Calculations on LiTlAl2Br8 (P-3) with r2SCAN shifted to the HSE06 gap + spin-orbit coupling yield a photon energy at which the direct absorption coefficient reaches 1 μm⁻¹ of 4.89 eV, a calculated optical absorption onset relative to Eg of 0.08 eV, a photon energy at which the direct absorption coefficient reaches 10 μm⁻¹ of 4.90 eV, a coefficient of direct absorption for 589 nm light of 0.00 per μm and an ideal solar cell efficiency for a 0.5 μm thick absorber with direct absorption only of 0.0 %.
Calculations on Rb3Sc3PaS8 (R-3m) with r2SCAN+rVV10 yield a magnetisation μ0M of 0.030 T.
Calculations on orthorhombic ordered Ba₀.₂Sr₀.₁Ca₀.₇ (Cmmm) with r2SCAN yield an avg. Bader vol. (Ba) of 48.7 Å3, an avg. Bader vol. (Sr) of 34.3 Å3 and an avg. Bader vol. (Ca) of 50.8 Å3.
With r2SCAN+rVV10, we obtain for orthorhombic Y₃AlS (Pnma) a V/N of 25 A^3/atom.
With r2SCAN, we obtain for CdSO₃-II an E_above_hull of 112 meV per atom, a cohesive energy of 3.86 eV atom⁻¹ and a volumetric mass density of 4.29 g cm⁻³.
Calculations on cubic CeIr₂Zn₂₀ (Fd3̄m) with r2SCAN yield a Ce 5d electron count per atom (filled states) of 3.9, an occupied Ce 5d band center relative to the Fermi level of -2.21 eV, a Ce 4f electron count per atom (filled states) of 1.1, an occupied Ce 4f band center relative to the Fermi level of -0.29 eV, an Ir 5d electron count per atom (filled states) of 8.6 and an occupied Ir 5d band center relative to the Fermi level of -3.27 eV.
Calculations on triclinic YSbO₄ (P1̄) with r2SCAN yield a shear modulus μ of 67.5 GPa, an E-modulus of 177 GPa, a Poisson's coefficient ν of 0.32, a volumetric mass density of 6.08 g cm⁻³, a B of 156 GPa and an AU of 2.0.
With r2SCAN+rVV10 shifted to the HSE06 gap, we obtain for CaSnI4 (C2/m) a photon energy at which the direct absorption coefficient reaches 1 μm⁻¹ of 3.02 eV, a calculated optical absorption onset relative to Eg of 0.22 eV, a photon energy at which the direct absorption coefficient reaches 10 μm⁻¹ of 3.45 eV, a coefficient of direct absorption for 589 nm light of 0.00 per μm and an ideal solar cell efficiency for a 0.5 μm thick absorber with direct absorption only of 4.2 %.
With r2SCAN, we obtain for Sc3Ni4Ge4 (Immm) a density of states at the Fermi energy of 0.47 per eV per atom.
With r2SCAN, we obtain for monoclinic Zr₈NS₂ (C2/m) a CIELAB lightness of 79, a color coordinate a* of -1, a b* (CIELAB color) of 2 and a CIE 1976 a,b chroma of 3.
With r2SCAN, we obtain for monoclinic La₂PtGe (P2₁/m) a V/N of 27 A^3/atom.
With r2SCAN+rVV10 shifted to the HSE06 gap, we obtain for monoclinic Tl₅PaS₅ (C2/m) a long-wavelength limit of the optical refractive index n∞ of 2.85, a high-frequency dielectric constant of 8.09, a RI at 589 nm of 3.30, a Δn (long-wavelength limit) of 0.140, a Δn at 589 nm of 0.261 and a photon energy at which the direct absorption coefficient reaches 1 μm⁻¹ of 2.23 eV.
Calculations on tetragonal Rb₂BaAcF₈ (I4̄m2) with r2SCAN yield a spin contribution to the total magnetic moment with SOC of 0.95 μB per formula unit.
With r2SCAN, we obtain for orthorhombic CoRhGe₂ (Pmc2₁) a Co 3d projected DOS at the Fermi level (states/eV per Co atom) of 0.29, a Rh 4d projected DOS at the Fermi level (states/eV per Rh atom) of 0.42, a Ge 4s projected DOS at the Fermi level (states/eV per Ge atom) of 0.016 and a Ge 4p projected DOS at the Fermi level (states/eV per Ge atom) of 0.094.
Calculations on orthorhombic SrZn₂Ga₅ (Immm) with r2SCAN yield a 44 component of the elastic stiffness tensor in Voigt notation of 32.2 GPa, a 55 component of the elastic stiffness tensor in Voigt notation of 28.2 GPa and a 66 component of the elastic stiffness tensor in Voigt notation of 26.0 GPa.
With r2SCAN, we obtain for tetragonal NiPdGe (P4/nmm) an optical dielectric constant (real part, 633 nm) of -1.7 and an absorptive part ε2 of the complex permittivity for 633 nm light of 18.